ωB97M-V/SMD//B3LYP-D4 with no outer waters gives aqueous [Si(C2O4)2(OH)(H2O)]⁻ (octahedral, singlet, ligand bound by 4 carboxyl O; ligand, in any protonation state: oxalate) a lowest Wiberg bond index (WBI) among the Si–carboxyl O bonds of 0.48, a WBI_max for Si–O(carboxyl) of 0.50, a Wiberg bond order of the Si–hydroxide bond of 0.67 and a Wiberg bond index (WBI) of the Si–water bond of 0.38.